transition-state theory on r2SCAN+rVV10 predicts that the etch step (*Si)SiCl3 + Cl(g) → *Si• + SiCl4(g) (Cl• breaking the last Si-Si back bond; once the site has reacted with 2 Cl2) on Si(100)-(2×1), with one Cl on each dimer atom (1.18 nm² cell) (remark: this method missed its lab check on barriers; includes the strain of a crowded layer; semilocal DFT tends to lower or remove radicals' barriers) has a log10 k (k in s⁻¹) at 25 °C, starting from the adsorbed state of 5.1, a log10 k (k in s⁻¹) at 250 °C, starting from the adsorbed state of 8.2 and a log10 k (k in s⁻¹) at 600 °C, starting from the adsorbed state of 9.9.
transition-state theory on r2SCAN+rVV10 predicts that the reaction Et* + H* → C2H6 (ligand's removal by adsorbed hydrogen; following C2H6 → Et* + H*) on Ir(111) surface, no adsorbates or surface termination groups (1.02 nm² surface cell) (remark: not checked against measurements) has a decadic logarithm of the kinetic constant for passing over the barrier, k in s⁻¹, at 100 °C of 4.4, a decadic logarithm of the kinetic constant for passing over the barrier, k in s⁻¹, at 200 °C of 6.3, a decadic logarithm of the kinetic constant for passing over the barrier, k in s⁻¹, at 300 °C of 7.5 and a decadic logarithm of the kinetic constant for passing over the barrier, k in s⁻¹, at 400 °C of 8.4.
transition-state theory on rev-vdW-DF2//r2SCAN+rVV10 gives the etch step *W + *Cl → WCl(g) (the W is an adatom, and takes Cl from the terrace) on W(110) with a terrace Cl density of 0.9 per nm² (1.13 nm² surface cell) (remark: not checked against measurements; a higher saddle may lie on the way; the products lie above the transition state) a decimal logarithm of the rate constant for surmounting the barrier (s⁻¹) at T = 25 °C of 3.8, a decimal logarithm of the rate constant for surmounting the barrier (s⁻¹) at T = 250 °C of 7.9 and a decimal logarithm of the rate constant for surmounting the barrier (s⁻¹) at T = 600 °C of 10.0.
transition-state theory on ωB97M-V//r2SCAN+rVV10 gives the reaction MoCl5 → MoCl4* + Cl* (dissociative adsorption) on clean monoclinic HfO2(-111) (1.31 nm² surface cell) (remark: r2SCAN+rVV10 missed its lab check on barriers) a log10 k (s⁻¹) for barrier crossing from the adsorbed state, 100 °C of 8.4, a log10 k (s⁻¹) for barrier crossing from the adsorbed state, 200 °C of 9.3, a log10 k (s⁻¹) for barrier crossing from the adsorbed state, 300 °C of 9.8 and a log10 k (s⁻¹) for barrier crossing from the adsorbed state, 400 °C of 10.2.